Calculated properties

scheelite-type SrMoO4 (I41/a), As_{Mo}, on 1 of 4 sublattice sites by SCAN+rVV10 → net spin magnetization integrated over the cell 1 μ_B, maximum local spin moment 0.191 μ_B